First-principles data

At the DFT-r2SCAN level, HfBa6O8 (No. 225) shows a frequency of the highest polar LO mode of 460 cm⁻¹.
According to DFT-r2SCAN, Zn3LaAs3 (No. 62) has a frequency of the highest polar LO mode of 242 cm⁻¹.
According to DFT-r2SCAN, defect chalcopyrite Al2HgSe4 (No. 82) has a frequency of the highest polar LO mode of 392 cm⁻¹.
At the DFT-r2SCAN level, CaSc2TiO6 (R3) shows a frequency of the highest polar LO mode of 736 cm⁻¹.
At the DFT-r2SCAN level, TiI4O12 (No. 2) shows a frequency of the highest polar LO mode of 877 cm⁻¹.
At the r2SCAN and r2SCAN+rVV10 level, Ge2P2S6 (Pc) shows a frequency of the highest polar LO mode of 618 cm⁻¹.
At the r2SCAN and r2SCAN+rVV10 level, Cu2BaTe2 (No. 62) shows a frequency of the highest polar LO mode of 173 cm⁻¹.
At the DFT-r2SCAN level, Pb2NbO8Se2Cl (No. 4) shows a frequency of the highest polar LO mode of 922 cm⁻¹.
According to r2SCAN and r2SCAN+rVV10, ZrTeSe4 (P2/m) has a frequency of the highest polar LO mode of 246 cm⁻¹.
At the DFT-r2SCAN level, NbKSi2O7 (No. 100) shows a frequency of the highest polar LO mode of 1277 cm⁻¹.
According to r2SCAN and r2SCAN+rVV10, Sr6TeSe3S2 (No. 12) has a frequency of the highest polar LO mode of 245 cm⁻¹.
At the r2SCAN and r2SCAN+rVV10 level, AgYBaSe3 (No. 63) shows a frequency of the highest polar LO mode of 214 cm⁻¹.
At the r2SCAN+U and HSE06 level, α-FeSO4 shows a frequency of the highest polar LO mode of 1246 cm⁻¹.
According to PBEsol+U, RhY2CaO6 (No. 14) has a frequency of the highest polar LO mode of 673 cm⁻¹.
According to r2SCAN+U and HSE06, MnFeB2O6 (No. 2) has a frequency of the highest polar LO mode of 1409 cm⁻¹.
According to r2SCAN+U and HSE06, spinel Rh2MnO4 has a frequency of the highest polar LO mode of 635 cm⁻¹.